First-principles data

Within ωB97M-V/SMD//B3LYP-D4, the aqueous reaction HCl + GeF3(OSiH3) → SiH3(OH) + GeF3Cl (undissociated molecules at 1 mol/L in pure water, no explicit solvent) (remark: checked against only a few measurements) is found to have a ΔG_rxn at 25 °C of -17.3 kJ/mol and an electronic energy change of the reaction of -18.2 kJ/mol.

Within transition-state theory on r2SCAN+rVV10, the reaction Mo(NtBu)2(NMe2)2 → C12H29MoN4* + H* (by C-H scission; Mo(NtBu)2(NMe2)2 = bis(tert-butylimido)bis(dimethylamido)molybdenum) on bare Ru(0001) slab (1.57 nm² surface unit cell, gas-phase pressure of 10 Pa) (remark: this method missed its lab check on sticking probabilities; with estimated vibrations) is found to have a log10 of the site-normalised net rate (s⁻¹) at 150 °C, parallel reactions not considered of 4.2, a log10 of the site-normalised net rate (s⁻¹) at 250 °C, parallel reactions not considered of 4.1, a log10 of the site-normalised net rate (s⁻¹) at 350 °C, parallel reactions not considered of 4.1 and a log10 of the site-normalised net rate (s⁻¹) at 450 °C, parallel reactions not considered of 4.0.

Within r2SCAN+rVV10, an M-phase (P21/c) Hf0.5Zr0.5O2 (111) film with 3 layers of metal ions and vacuum on both sides (alternating Hf/Zr layers, coverage of 4 H2O per 49 Å² surface cell on each side) (remark: not checked against measurements; sensitive to the arrangement of H) is found to have an absolute electrostatic potential energy difference between the vacuum regions on either side of the slab of 0.11 eV and an ionization energy shift with respect to the bare film (referenced to the bulk band edge, average of both faces) of -0.96 eV.

Within HSE06 on r2SCAN geometries, a Ga atom (bonded to 4 O; 3.58 Å from the defect) at an O vacancy holding one H (charge -1; as H on metal; the missing O was bonded to 2 In and 1 Ga; nearest metals In at 1.4 Å, In at 1.8 Å, Ga at 2.3 Å, Zn at 3.4 Å and Zn at 3.4 Å) in amorphous In-Ga-Zn-O (In:Ga:Zn = 1:3:2) (remark: such values missed their lab check; a learned potential made the glass; metals trap two of the electrons, and in HSE06 such forms are almost never as stable as charge +1; the sign means little, as η is near 1) is found to have a ⁷¹Ga quadrupolar coupling constant C_Q of 14.7 MHz.